Germanium replacing aluminum (site 6 of 10) in AgAl5 in P3m1, trigonal (1 in 40) was studied in DFT (r2SCAN), where its density of states within about 0.4 eV of the Fermi level equals 0.349 states/eV per atom.

Within HISS, neutral germanium on the magnesium site (site 2 of 3) in Sr2Mg4InGe3 in P-4m2, tetragonal (30-atom cell) is found to have a density of states within about 0.4 eV of the Fermi level of 0.180 states/eV per atom.

Within hybrid DFT (HSE06), a neutral O vacancy in Y3InO in P63/mmc (30-atom cell) is found to have a density of states within about 0.4 eV of the Fermi level of 0.782 states/eV per atom.

Cd substituting for Ga in Sc2RhGa3 in P63/mmc (1 in 18) was studied in SG4 (remark: doubtful: the average over energy may be far from the value at the Fermi level itself, and can even change the other way), where its density of states within about 0.4 eV of the Fermi level equals 0.605 states/eV per atom.

Y2Pt2Bi in P4/mbm, tetragonal was studied in SOGGA (remark: doubtful), where its density of states within about 0.4 eV of the Fermi level equals 0.422 states/eV per atom.

Within DFT (PBEsol), MgLaPt4Al2 in R-3m, rhombohedral is found to have a density of states within about 0.4 eV of the Fermi level of 0.383 states/eV per atom.

Within hybrid DFT (HSE06), cobalt replacing copper (site 2 of 3) in Ca2Cu4AlGe3 in C222, orthorhombic (1 in 12) is found to have a density of states within about 0.4 eV of the Fermi level of 0.330 states/eV per atom, a spin polarisation near the Fermi level of -0.01 %, a net spin moment of the cell of 1.964 μB and a largest spin moment on one atom of 1.970 μB.

Within r²SCAN-L, GaAl2C in P63/mmc, hexagonal (remark: doubtful) is found to have a density of states within about 0.4 eV of the Fermi level of 0.225 states/eV per atom.

Within DFT (PBEsol), a neutral arsenic self-interstitial in La2Ir4InAs3 in P-4m2, tetragonal (30-atom cell) is found to have a density of states within about 0.4 eV of the Fermi level of 0.531 states/eV per atom.

Within r²SCAN+rVV10, titanium replacing manganese (next to 4 Mn and 4 Sn) in Mn2CoSn in F-43m, cubic (1 in 16) (remark: doubtful: the run may have ended in a false, metastable or unconverged electronic or spin state) is found to have a density of states within about 0.4 eV of the Fermi level of 0.398 states/eV per atom, a spin polarisation near the Fermi level of 1.22 %, a net spin moment of the cell of 69 μB and a largest spin moment on one atom of 3.924 μB.

Within DFT (PBEsol), Mo5Ge3C in P63/mcm, hexagonal is found to have a density of states within about 0.4 eV of the Fermi level of 0.725 states/eV per atom.

Within DFT (PBEsol), a neutral Si vacancy (4-fold site) in Ca2TaIr4Si3 in P-4m2 (30-atom cell) is found to have a density of states within about 0.4 eV of the Fermi level of 0.446 states/eV per atom.